First-principles data

With MACE-MPA-0 (machine-learned potential), we obtain for the (010) surface plane of GeZrO$_4$ (space group No. 11) (5.6 Å film) a surface energy of 0.97 J/m2.
With DFT-PBEsol, we obtain for the (11$\bar{2}$0) surface plane of β-potassium bismuth disulfide (6.1 Å film) a surface energy of 0.58 J/m2.
Calculations on the (100) surface plane of Ni$_2$CuSn (space group No. 40) (4.2 Å film) with DFT-PBEsol yield a surface energy of 1.37 J/m2.
With PW91, we obtain for the (001) surface plane of galena (lead sulphide) (space group No. 225) (8.8 Å film) (remark: doubtful: it includes the strain energy of another functional's geometry) a surface energy of 0.22 J/m2.
Calculations on the (110) surface of zinc-blende TiC (space group F-43m) (5.0 Å film) with LAK (remark: doubtful: it includes the strain energy of another functional's geometry) yield a surface energy of 2.12 J/m2. In the lab, TiC (Fm-3m) shows a mean surface energy of 1.19 J/m² (polycrystal).
With DFT (r2SCAN), we obtain for the (11$\bar{2}$0) surface plane of titanium monoaluminide (TiAl) (space group No. 187) (7.2 Å film) (remark: doubtful: it includes the strain energy of another functional's geometry) a surface energy of 1.61 J/m2.
With r2SCAN+rVV10, we obtain for the (100) surface plane of ordered Mg$_{0.8}$Cd$_{0.2}$S (space group No. 119) (6.0 Å film) (remark: doubtful: it includes the strain energy of another functional's geometry) a surface energy of 0.75 J/m2.
Calculations on the (11$\bar{2}$0) surface plane of ordered ZnS$_{0.5}$Se$_{0.5}$ (space group No. 160) (7.8 Å film) with DFT-PBE (remark: doubtful: it includes the strain energy of another functional's geometry) yield a surface energy of 0.31 J/m2.
With DFT-PBEsol, we obtain for the (010) surface plane of double perovskite strontium zinc tungstate (space group No. 14) (8.5 Å film) (remark: doubtful: it includes the strain energy of another functional's geometry) a surface energy of 1.36 J/m2.
Calculations on the (110) surface plane of chalcopyrite ZGP (space group No. 122) (5.8 Å film) with DFT (LDA) (remark: doubtful: it includes the strain energy of another functional's geometry) yield a surface energy of 1.06 J/m2.
With PBE+D4, we obtain for the (11$\bar{2}$0) surface plane of ordered GaP$_{0.5}$As$_{0.5}$ (space group No. 156) (7.8 Å film) (remark: doubtful: it includes the strain energy of another functional's geometry) a surface energy of 0.84 J/m2.
With PET-OMAD-S (machine-learned potential), we obtain for the (010) surface plane of CrB-type HfNi (14.6 Å film) a surface energy of 1.62 J/m2.